Simulation summary

Formula; Symmetry; System; Theory; Result
vanadium(V) oxide arsenate; P-1, No. 2; ε_biax = +3% in the (001) plane, all other strains zero; PBE+D3(BJ); "mean NN distance 1.681 Å; minimum distance from V to its nearest neighbors 1.562 Å; maximum first-shell V–neighbour separation r_max 1.562 Å"
TiTa2NbAl12; Pmmm; +6.75% shear strain between [010] and [001]; DFT-PBE; "mean NN distance 2.714 Å; minimum distance from Ti to its nearest neighbors 2.708 Å; maximum first-shell Ti–neighbour separation r_max 2.995 Å"